PBE gives a (112̄0)-oriented surface of rhombohedral sodium metaniobate (space group #161) (thickness t = 8.2 Å) a calculated band gap of 2.84 eV. Experimentally, bulk NaNbO3 (Pbcm) has a band gap of 3.48 eV. PBEsol gives Li (space group Cmcm) a calculated band gap of 0.00 eV. In the lab, Li (bcc, Im-3m) shows a band gap of 0 eV (a metal, no gap).